DFT results

When AgAlS2 in R-3m is calculated with r2SCAN (remark: without LO-TO splitting), the maximum zone-center phonon frequency (no LO-TO splitting) is 464 cm-1.
When RaAu2Cl6 in Immm is calculated with PBEsol (remark: without LO-TO splitting), the maximum zone-center phonon frequency (no LO-TO splitting) is 339 cm-1.
We ran HSE06 on ordered Mg$_{0.5}$Cd$_{0.5}$SnPAs in No. 1 (under uniaxial strain of +3% in the [100] direction, other dimensions fixed) (remark: without LO-TO splitting) and found that its maximum zone-center phonon frequency (no LO-TO splitting) is 337 cm-1.
We ran SevenNet-l3i5 (machine-learned potential) on Au$_2$Ag$_3$ in No. 166 (keeping the Ni$_2$Ag$_3$ lattice) (remark: without LO-TO splitting) and found that its maximum zone-center phonon frequency (no LO-TO splitting) is 220 cm-1.
When L12 trinickel aluminide (+1% uniaxial strain parallel to [001]) is calculated with vdW-DF2 (remark: without LO-TO splitting), the maximum zone-center phonon frequency (no LO-TO splitting) is 285 cm-1.
When Zn$_2$La$_2$CuAgP$_4$ in No. 8 is calculated with MACE-MPA-0 (machine-learned potential) (remark: without LO-TO splitting), the maximum zone-center phonon frequency (no LO-TO splitting) is 303 cm-1.
When Hf$_2$ZrVN$_4$ in No. 156 is calculated with PBEsol (remark: without LO-TO splitting), the maximum zone-center phonon frequency (no LO-TO splitting) is 658 cm-1.
We ran HSE06 on ordered BeZn$_{0.5}$Cd$_{0.5}$Se$_2$ in No. 7 (remark: without LO-TO splitting) and found that its maximum zone-center phonon frequency (no LO-TO splitting) is 514 cm-1.